Simulation summary

tetragonal Pd$_{10}$InHgSe$_{2}$ [I4/mmm] was studied in OFR2, where its density of states within about 0.4 eV of the Fermi level equals 0.371 states/eV per atom.
tetragonal YCo$_{2}$Si$_{2}$ [I4/mmm] was studied in DFT (PBEsol), where its density of states within about 0.4 eV of the Fermi level equals 0.610 states/eV per atom.